{"formula": "Pd5AuIn2", "sg": "I4/mmm, tetragonal", "xc": "MGGAC", "calculated band gap Eg [eV]": 0.0}
{"formula": "Hf4IrZn3", "sg": "Pmmm, orthorhombic", "case": "Zn_Hf^{×} center (next to 8 Zn), supercell size: 32 atoms", "xc": "r2SCAN", "average displacement of first-nearest-neighbor atoms away from the defect site [Å]": -0.139, "largest displacement of a host atom [Å]": 0.153}
{"formula": "MnFe2Co3(010) surface", "sg": "Cmmm, orthorhombic", "case": "t_film = 4.0 Å", "xc": "PBEsol", "electron work function [eV]": 5.0}
{"formula": "Tl2MnCl2Br4", "sg": "I4/mmm", "case": "(101) surface, 22.8 Å film", "xc": "HISS", "conduction band minimum below the vacuum level [eV]": 6.3}